Q: What does LDA give for α-In₂Se₃-type monolayer In₂SSe₂ (Se-In-S-In-Se, bottom to top) (in a form that is polar, but stacked as AbBaC, on the polar form's lattice) (remark: not checked against measurements)?
A: The energy relative to the polar form is 11.72 meV per 5-atom cell.

Q: What does PBEsol give for 2D α-In₂Se₃-like AlInS₂Se with the bottom-to-top atomic sequence S-Al-Se-In-S (centred-middle-anion AbCaB stacking, both metals sixfold, relaxed cell, referenced to the polar form with its fourfold metal below) (remark: not checked against measurements)?
A: The energy relative to the polar form is -89.92 meV per 5-atom cell.

Task: estimate the r²SCAN+rVV10 result for 2D α-In₂Se₃-like GaInS₂Se with the bottom-to-top atomic sequence S-Ga-Se-In-S (reversed form, fourfold metal above, in the cell of the polar form with fourfold metal below) (remark: not checked against measurements).
Answer: energy relative to the polar form 420.10 meV per 5-atom cell and electrostatic potential step (vacuum above minus below) 1.260 V